Calculated properties

## MgZnTe2 [R3m, #160], +1.5% (0001) biaxial strain
DFT-r2SCAN results
strain along the (0001) plane normal: -0.946 %

## WNbS2Te2 [Cm]
HISS+SOC results
computed band gap E_g: 0.00 eV

## CrCo3 [Pm-3m]
DFT-PBEsol results
remark: doubtful: a reported test of magnetic order or of stability may not show what is said of it
magnetic moment per atom: 0.05 μB per atom

## TiRhNiAl [F-43m, #216]
DFT-PBEsol results
elastic constant C44: 100.5 GPa
intraband plasma frequency ω_p (isotropic average): 3.823 eV
ρ × λ (directional average): 9.998 10⁻¹⁶ Ω m²
ν_VRH: 0.396

## AuBO2 [Cc]
DFT (LDA) results
computed band gap E_g: 1.10 eV

## BaYAu2 [P4/mmm]
PET-OMat-S (machine-learned potential) results
lowest optical phonon frequency at Γ (imaginary shown as negative): 43.35 1/cm

## InAlN2 [R3m, #160], +0.8% (10-10) biaxial strain
DD-RSH-CAM results
computed direct band gap: 1.970 eV
expt.: Al0.5In0.5N (alloy, wurtzite, P63mc): optical gap 2.56 eV (film, sputtered on sapphire, degenerate n-type 10^20-10^21 cm-3, Burstein-Moss shifted)

## LuHfSbO6 [P312, #149]
AM05 results
ε_∞ (isotropic average): 4.181
directionally averaged long-wavelength refractive index: 2.045
signed birefringence (n_ε − n_ω): -0.176